Computed values

According to PBEsol, a (100) slab of WIrO$_4$ [P-42$_1$m, No. 113] (film thickness 4.6 Å) has a work function φ of 5.31 eV.

According to MACE-MPA-0 (machine-learned potential), the point defect Sr$_{\mathrm{Sc}}$ in Y$_3$ScCu$_4$ [Im-3m, No. 229] (on 1 of 4 sublattice sites) has a substitutional energy of 0.49 eV.

According to LDA, a (11-20) slab of ordered AlP$_{0.5}$As$_{0.5}$ [P3m1, No. 156] (film thickness 4.0 Å) (remark: doubtful: it includes the strain energy of another functional's geometry) has a surface energy per unit area of 0.78 J/m2.

At the LDA level, the (010) surface of TaVO5 [P21/m] (9.3 Å film) shows an E$_{vac}$ − E$_{VBM}$ of 6.67 eV.

At the LDA level, BaNbO3 [P63/mmc] shows a N(E) within ~0.4 eV of E$_F$ of 0.220 states/eV per atom.

According to PET-OMat-S (machine-learned potential), a (010) slab of PdNi$_2$ [Immm, No. 71] (film thickness 3.5 Å) has a surface energy per unit area of 1.93 J/m2.

At the WC level, PtNiCu2Al4 [Pmm2] shows a N(E) within ~0.4 eV of E$_F$ of 0.257 states/eV per atom.

According to PBEsol, a (010) slab of FeNiB$_2$ [Pmc2$_1$, No. 26] (film thickness 3.9 Å) (remark: doubtful) has a work function φ of 5.35 eV.

At the PET-MAD-S 1.6 (machine-learned potential) level, a (11-20) slab of TiTaNbC$_3$ [P3m1, No. 156] (film thickness 7.7 Å) shows a surface energy per unit area of 3.72 J/m2.

At the PBEsol level, the neutral point defect O$_{\mathrm{i}}$ in ordered Ge$_{0.625}$Si$_{0.375}$ [P3m1, No. 156] (48 atoms/cell) shows a greatest distance moved by any host atom of 0.595 Å.

At the PBEsol level, Sr substituting for Cs (10-fold site) in Cs2P3 [Fmmm] (12.5% Sr) shows a length of lattice vector a of 9.036 Å, a lattice constant b of 9.664 Å, a c-axis lattice parameter of 15.27 Å, an average distance from the dopant site to its 10 nearest neighbors of 3.291 Å and a relative variation of the volume per atom of -3.740 %.

At the r2SCAN level, a neutral Sr interstitial in PbSb2O6-type SrSb2O6 [P-31m] (27-atom cell, from the pure elements) (remark: doubtful: it includes the strain energy of another functional's geometry) shows an energy of formation of -0.62 eV.

According to MACE-MPA-0 (machine-learned potential), the neutral point defect V$_{\mathrm{N}}$ in GaN (36-atom simulation cell, Ga-rich chemical potentials) has an energy of formation of 2.52 eV.

According to r²SCAN+rVV10, In [Im-3m] has a N(E) within ~0.2 eV of E$_F$ of 0.456 states/eV per atom and a ⟨v$_F$⟩ of 15.39 10⁵ m/s.

At the PBE level, NbVO$_5$ [Cm, No. 8] shows a calculated widest gap in the density of states around E$_F$ of 1.746 eV and a calculated E$_{gap}$ (HOMO-LUMO) of 1.746 eV.

At the PBE level, a (11-20) slab of Ga$_2$GeTe [R3m, No. 160] (film thickness 6.2 Å) (remark: doubtful) shows a N(E) within ~0.2 eV of E$_F$ of 0.122 states/eV per atom.